Calculated properties

rev-vdW-DF2 gives ordered MoS0.5Se1.5 in P3m1 (+3% biaxial strain in the (0001) plane) (remark: without LO-TO splitting) a top zone-centre optical mode of 410 cm-1. rSCAN predicts that Cs2FeBrF6 in I4/mmm (spins ferromagnetic) has a maximum site-projected spin moment of 4.186 μB. GGA-PBEsol predicts that CrPt2Ga in P4/mmm has an isotropic aggregate V_S of 2.471 km/s and a Debye temperature Θ_D from the average sound velocity of 337.8 K. r²SCAN predicts that K3BiAs6Se12 in P-3 (-1% uniaxial strain along [1-100]) has an average transverse strain of 0.323 %.